DFT results

K4Cu2AsSb (Amm2), -1% uniaxial strain along [100] by revTPSS -> mean electron mass 0.38 m_e
Cd5Mg3S7Te (Cm) by PBEsol -> mean electron mass 0.17 m_e
CaTiO3 (No. 99) by GLLB-SC (remark: doubtful) -> mean electron mass 0.84 m_e
CBrN (R3m) by r2SCAN+D4 (remark: doubtful) -> mean electron mass 1.26 m_e
Cs2TiI3Cl3 (Fmm2) by LDA (remark: doubtful) -> mean electron mass 1.85 m_e
Na3AlF6 (I4/mmm), at 20 GPa by PBEsol -> mean electron mass 0.59 m_e
InGaMgO4 (R3m), +1.6% biaxial strain in the (0001) plane by LDA -> mean electron mass 0.25 m_e
PbCd6Te7 (No. 160) by PBEsol -> mean electron mass 0.12 m_e
K3AsP2 (No. 15), uniaxial strain ε = +1.6% along [100] by HSE06 (remark: doubtful) -> mean electron mass 1.43 m_e
MgTe (F-43m) by WC -> mean electron mass 0.16 m_e
Li3NbS2Se2 (No. 35), -1.6% (100) biaxial strain by SCAN -> mean electron mass 1.72 m_e
BeAu2SiTeSe3 (No. 1) by r2SCAN -> mean electron mass 0.17 m_e
ordered NaMg0.5Hg0.5F3 (No. 146), R3-ordered, unlike-pair fraction 77% by rMS-RPBEl -> mean electron mass 0.74 m_e
Rb2KCu3As2 (No. 166) by PBEsol+D3(BJ) -> mean electron mass 0.46 m_e
ordered W0.75Mo0.25O3 (No. 107), -1% (110) biaxial strain by r2SCAN (remark: doubtful) -> mean electron mass 0.27 m_e
CaPbTe2 (P4/mmm) by SG4 -> mean electron mass 0.12 m_e
C10H11NTe (No. 2), 4 GPa by optPBE-vdW (remark: doubtful) -> mean electron mass 2.46 m_e
Cs3Na6SbAs2O12 (No. 23), [010]–[001] shear strain: +4.5% by PBEsol -> mean electron mass 0.49 m_e
CaTl2Se2O8 (No. 166) by r2SCAN -> mean electron mass 0.73 m_e
AgAlTiO4 (I-4) by PBEsol -> mean electron mass 0.94 m_e
wurtzite AlN (P63mc), +1.12% shear strain between [11-20] and [1-100] by WC -> mean electron mass 0.30 m_e
Sn2SeTe (Pmn21) by LDA (remark: doubtful) -> mean electron mass 0.23 m_e
LiCdBN2 (I-4m2), on the lattice of LiMgBN2 by LDA -> mean electron mass 0.48 m_e
ordered Cs0.5K0.25Rb0.25Mg0.5Cd0.5Sb (No. 42), uniaxial strain ε = +2.4% along [100] by r2SCAN -> mean electron mass 0.18 m_e